Computed values

o-HfO$_{2}$ (space group Pca2$_{1}$)
functional: HSE06@PBE
calculated band-gap energy: 6.3 eV
experiment: HfO2 (phase not stated): band gap = 6.0 eV

monoclinic Sb$_{4}$Se$_{3}$Te$_{3}$ (space group Cm), 2D sheet, layer number N = 1
functional: HSE06@PBE
calculated band-gap energy: 1.0 eV
experiment: bulk Sb2Se1.5Te1.5 (alloy): optical gap = 0.09 eV (optical properties)

trigonal K$_{2}$Ge$_{2}$CS (space group P3m1), (11-20) slab, 5.2-Å-thick slab
functional: PBE+D3(BJ)
calculated band-gap energy: 0.0 eV

monoclinic Ta$_{2}$WNbMo$_{2}$C$_{3}$N$_{3}$ (space group Cm)
functional: rev-vdW-DF2
calculated band-gap energy: 0.0 eV